DFT results

formula & space group & theory & result \\
\hline
Rh$_{2}$LaSbP & P4/nmm, #129 & DFT-r2SCAN & magnitude of e²qQ/h at the Sb site 8.26 MHz; highest pure quadrupole resonance frequency of antimony 2.48 MHz; main component V$_{zz}$ of the EFG tensor at P -2.82 ×10²¹ V/m²; η of the EFG at P 0.00 \\
Pd$_{7}$Mg$_{4}$Si$_{6}$ & Im$\bar{3}$m, #229 & DFT-r2SCAN & reflectivity at 450 nm 58 %; reflectivity at 550 nm 66 %; reflectivity at 633 nm 67 %; reflectivity at 650 nm 66 % \\
In$_{7}$S$_{10}$ & R32, #155 & r²SCAN+rVV10 & bulk modulus B 21 GPa \\
Co$_{5}$MnSc$_{6}$ & Immm, #71 & DFT-r2SCAN & bare plasma frequency ω$_{pl}$ 4.19 eV; rms Fermi velocity ⟨v_F²⟩^(1/2) 5.38 ×10⁵ m/s; electrical resistivity times electron MFP 16.0 ×10⁻¹⁶ Ω m²; smallest principal plasma frequency 4.02 eV; largest principal value of ω$_{p}$ 4.41 eV; ρ × λ (best axis) 14.4 ×10⁻¹⁶ Ω m² \\